Computed values

| compound | space group | case | method | remark | result |
|---|---|---|---|---|---|
| Ga2In2Se5Te | P1, no. 1 | neutral In self-interstitial, 30-atom supercell | r²SCAN+D3(BJ) | - | largest shift of a host atom 0.366 Å |
| Hf2MgC(11-20) surface | R-3m, no. 166 | film thickness 6.5 Å | TM | - | density of states within about 0.2 eV of the Fermi level 0.863 states/eV per atom |
| HfSTe | P3m1 | sheet, 3 layers | TM | - | work function 4.66 eV |
| AlPd4Sc5 | P4/mmm, no. 123 | - | HSE06 | doubtful: it includes the strain energy of another functional's geometry | formation energy -0.94 eV per atom |
| Cr3WHf2 | R-3m, no. 166 | neutral vacant Cr site, 24-atom supercell | r²SCAN+rVV10 | - | density of states within about 0.4 eV of the Fermi level 0.848 states/eV per atom |
| Pb5SSe3Te | I4mm, no. 107 | - | PBEsol | doubtful: the gap is so narrow that the bands may be inverted | hole mass (harmonic mean over directions) 0.171 m_e |
| Cd6STe5 | P3m1, no. 156 | neutral F interstitial, 36-atom supercell | HSE06 | - | calculated widest gap near the Fermi level 1.549 eV; calculated gap between filled and empty levels 0.000 eV |
| GaGeSb | P-3m1, no. 164 | Si incorporated on the Ge sublattice, site fraction 1/8 | r²SCAN | - | substitution energy 0.19 eV |
| CoPt4Ni | P4/mmm | (110) surface, 3.8 Å film | HSE06 | doubtful: the cells may be in different spin or electronic states, so their differences needn't come from the stated change | net magnetic moment 0.89 μB per atom |
| SnNiSc(10-10) surface | P-62m, no. 189 | film thickness 12.3 Å | r²SCAN | - | work function 3.71 eV |
| Pt3Mo7W2 | Pm, no. 6 | - | TM | - | density of states within about 0.4 eV of the Fermi level 0.820 states/eV per atom |
| Au4Cu2Zn3 | C2/m | (001) surface, 11.8 Å film | HSE06 | doubtful: it includes the strain energy of another functional's geometry | surface energy 0.85 J/m² |
| RuZrHf5S | P1, no. 1 | - | r²SCAN | - | formation energy -0.47 eV per atom |
| ZnAl3 | C2/m | (010) surface, 7.0 Å film | LDA | - | density of states within about 0.2 eV of the Fermi level 0.407 states/eV per atom |
| CaMg2Al2N4 | Cm | O substituting for N (site 3 of 4), 5% O | AM05 | - | calculated widest gap near the Fermi level 2.004 eV; calculated gap between filled and empty levels 0.000 eV |
| FeGeOSe | Pca2_1, no. 29 | - | BEEF-vdW | not the ground state | volume 19.4 Å³ per atom |
| SnAuSc | - | (10-10)-oriented slab, film thickness ~8 Å, plane indexed on the ordered lattice, Cu replacing the outermost Au atoms | r²SCAN | - | work function 4.42 eV |
| Sc3SeS2(100) surface | Immm, no. 71 | film thickness 7.4 Å | PBEsol | - | density of states within about 0.2 eV of the Fermi level 0.596 states/eV per atom |
| TiTl2Cl2Br4(001) surface | C2/m, no. 12 | film thickness 11.7 Å | HISS+SOC | - | calculated band gap 3.18 eV |
| Au2YMg | P6_3/mmc, no. 194 | Pb incorporated on the Mg sublattice, site fraction 1/8 | MACE-MPA-0 (machine-learned potential) | - | substitution energy 0.68 eV |
| AgMgSr(100) surface | P4/nmm, no. 129 | film thickness 9.1 Å | HSE06 | - | calculated band gap 0.00 eV |
| W14TiHf | Cmmm, no. 65 | neutral vacant W site (site 5 of 6), 32-site supercell, all Δμ = 0 relative to the elemental phases | SevenNet-0 (machine-learned potential) | - | formation energy 3.34 eV |
| PdCoRu2W2Si6 | Fmm2, no. 42 | - | r²SCAN | - | formation energy -0.18 eV per atom |
| TiNb2CN2 | I4/mmm | (110) surface, 4.3 Å film | HISS | - | calculated band gap 0.00 eV |